Computed values

Compound & System & Theory & Remark & Segregation energy at the most stable site, relative to an interstitial site in bulk Cu (negative = favorable segregation) [eV] \\
\hline
carbon at a Σ = 7 (111) twist boundary in an fcc copper bicrystal & one solute atom per 1.16 nm² & DFT (PBEsol) & the same calculation in r2SCAN missed its lab check & -0.58 \\